Computed values

| crystal | symmetry | case | method | theoretical direct band gap [eV] |
|---|---|---|---|---|
| AuKCl2 | P6_3/mmc | - | HSE06 | 4.903 |
| MgBe2S3 | Cc | (010) surface, 16.4 Å film | LAK | 4.149 |